First-principles data

compound & symmetry & method & remark & energy of mixing ΔE_mix (reference states: In4AsSb3 and Al4AsSb3, both in space group I-42m) [meV/atom] \\
\hline
Al2In2AsSb3 & C2 & LDA & doubtful: it includes the strain energy of another functional's geometry & 0.048 \\